DFT results

crystal & case & method & remark & ΔE for moving the solute from its most stable bulk Rh site to the segregation site (negative = downhill) [eV] \\
\hline
fluorine diffusion along the CSL heterointerface of Rh(111) and β-phase Si3N4(0001) & 25:3 coincidence cell, rotation angle 30°, Si3N4 strained by 2% and 2% & r²SCAN & this method missed its lab check; an idealized interface; metastable, as the host can rebuild around the defect & -3.27 \\